Calculated properties

Crystal & Symmetry & System & Method & Remark & Result \\
\hline
gaseous tris(acetylacetonato)rhodium (Rh(acac)3) & - & O atom (bonded to C and Rh; one of 6 alike), single molecule in vacuum & PBEsol ΔSCF on r²SCAN+rVV10 geometries & its lab check passed, but lacked some of these elements & E_B(O 1s) (E_vac = 0, calibrated to one experimental line) 536.92 eV; O 1s binding energy shift relative to O bonded to 2 H in gas-phase H₂O -2.98 eV \\
La₂Zn₃Ge₆ & Cmcm, #63 & r2SCAN-relaxed structure, c < a < b & r²SCAN with spin–orbit coupling & - & ρλ along the a axis at constant λ 33.1 ×10⁻¹⁶ Ω m²; product of bulk resistivity and electron mean free path for current along b, with constant mean free path 101 ×10⁻¹⁶ Ω m²; product of bulk resistivity and electron mean free path for current along c, with constant mean free path 33.2 ×10⁻¹⁶ Ω m²; resistivity scaling figure of merit ρλ (constant-λ approximation, from orientation-averaged σ) 42.7 ×10⁻¹⁶ Ω m² \\
gaseous tris(isopropylcyclopentadienyl)lanthanum (La(iPrCp)3) & - & C atom (bonded to 3 C and La; one of 3 alike), single molecule in vacuum & r²SCAN+rVV10 & - & d_min(C–C) 1.41 Å; maximum C–C bond length 1.51 Å; bond length d(C-La) 2.84 Å \\
gaseous nacnac & - & name: the neutral radical of the N,N'-dimethyl-2,4-pentanediiminato ligand & binary-encounter-Bethe (BEB) theory on Hartree-Fock orbitals with an ωB97M-V threshold & - & maximum total electron ionization cross section σ_max 20.4 Å² \\
wurtzite GaN & P63mc & interstitial Fe, charge +3, spin 5/2, about C3v symmetry, nucleus: Ga with 4 N at 1.84 to 2.15 Å and 1 Fe at 2.43 Å, 2.43 Å from the atom with the most spin, mean of 3 alike & r²SCAN on HSE06 geometries & - & ⁶⁹Ga quadrupolar coupling constant C_Q -52.8 MHz; integrated spin magnetization in the atom's Voronoi volume -0.004 electrons \\
Mo(110) (clean surface) & - & N atom (in C6H18N3Ti; bonded to 2 C and Ti, and to Mo of the surface; one of 2 alike) of the adsorbed product of the step Ti(NMe2)4 → Ti(NMe2)3* + NMe2*, surface coverage 0.89 nm⁻² & RPBE ΔSCF on r²SCAN+rVV10 geometries & its lab check passed, but had no case like this; the product may have lower forms & N 1s XPS peak position on a Fermi-referenced binding-energy scale calibrated with one measured line 398.56 eV \\
Lu₆MoSb₂ & P6̄2m, #189 & geometry optimized at the r²SCAN level & HSE06 & without dispersion, so weakly bound layers or chains may lie too far apart & average Fermi velocity 2.87 ×10⁵ m/s \\
diamond cubic Si & Fd-3m & Al on Si's site next to interstitial F, charge 0, C1 symmetry & HSE06 at r²SCAN's lattice & - & bond length r(F–Si) at the defect centre (64-site cell, one-point Brillouin-zone sampling) 1.682 Å; bond length r(Al–F) at the defect centre (64-site cell, one-point Brillouin-zone sampling) 1.795 Å \\
C (carbon) & Fd3̄m, #227 & Crᵢ diffusion, path: the lowest for long-range travel, charge 0 & r2SCAN & a rival form or path lies close; this method missed its lab check & ΔV_m (> 0 if the migration barrier rises under compression) 0.8 Å^3; strain derivative of the migration barrier for biaxial strain in the (001) plane (tensile positive), minimum over orientations -130 meV/%; highest slope of migration energy vs. tensile biaxial strain in the (001) plane among hop orientations 72 meV/%; lowest (signed) strain coefficient of the migration energy among orientations, under uniaxial tension along [110] -132 meV/%; upper limit over orientations of the slope of hopping barrier versus tensile strain, uniaxial loading along [110] 148 meV/% \\
gaseous CoF(CO)3 & - & name: tricarbonylfluorocobalt & ωB97M-V without VV10//ωB97X-D3(BJ) & a ground state's spin is unsure & molecular dipole moment 3.98 D \\
Pd/Si-terminated Fe2P-type Pd2Si(0001) with one adsorbed H atom per cell & - & cut with its top layer 1.75 Å above the next (Pd/Si) layer, termination variant 1, 145 Å² surface cell & LAK + Boltzmann transport & the same calculation in r2SCAN missed its lab check on pure metals & drift-momentum loss fraction 1 − p on electron scattering (specular = 0) 0.218; excess resistivity × film thickness per surface, thick-film limit 10.50 μΩ cm nm; diffuse scattering cross-section per defect, σ_diff 23.2 Å²; defect contribution to resistivity times film thickness, relative to the clean surface and normalized to 1 defect/nm² 11.16 μΩ cm nm \\
alpha-alumina & - & interstitial nitrogen atom (Nᵢ), charge +1, spin 1, about C1 symmetry, nucleus: O with 4 Al at 1.87 to 1.99 Å, 2.47 Å from the atom with the most spin & r²SCAN on HSE06 geometries & a lower, rearranged state exists; the ground state is unsure & ¹⁷O nuclear quadrupole coupling e²Qq/h 2.19 MHz; integrated spin magnetization in the atom's Voronoi volume 0.050 electrons \\